{"formula": "ZnRh3Cr2", "sg": "Pmmm", "xc": "DFT (r2SCAN)", "states at the Fermi level [per eV per atom]": 0.83}
{"formula": "Pd8LaCaB2", "sg": "P6/mmm", "xc": "DFT (r2SCAN)", "states at the Fermi level [per eV per atom]": 0.22}
{"formula": "Pd4Hf3Sc", "sg": "Pm", "xc": "DFT (r2SCAN)", "states at the Fermi level [per eV per atom]": 0.74}
{"formula": "Sr2ZnSn2", "sg": "C2/m", "xc": "DFT (r2SCAN)", "states at the Fermi level [per eV per atom]": 0.096}
{"formula": "SnZn3Ag4Sr2", "sg": "P-4m2", "xc": "DFT (r2SCAN)", "states at the Fermi level [per eV per atom]": 0.44}
{"formula": "IrSi2", "sg": "Fm-3m", "xc": "DFT (r2SCAN)", "states at the Fermi level [per eV per atom]": 0.31}
{"formula": "Ir5TiY4", "sg": "P4/mmm", "xc": "DFT (r2SCAN)", "states at the Fermi level [per eV per atom]": 0.36}
{"formula": "Pt9TiY2", "sg": "P4/mmm", "xc": "DFT (r2SCAN)", "states at the Fermi level [per eV per atom]": 0.55}
{"formula": "PdY4TeSe2", "sg": "P2/m", "xc": "r²SCAN+rVV10", "states at the Fermi level [per eV per atom]": 0.56}
{"formula": "Ga3AgSr3", "sg": "C2/m", "xc": "DFT (r2SCAN)", "states at the Fermi level [per eV per atom]": 0.71}
{"formula": "Sn4Ni5Sr2", "sg": "C2/m", "xc": "DFT (r2SCAN)", "states at the Fermi level [per eV per atom]": 0.46}
{"formula": "TiMn3Se6", "sg": "R3", "xc": "DFT (r2SCAN)", "states at the Fermi level [per eV per atom]": 0.35}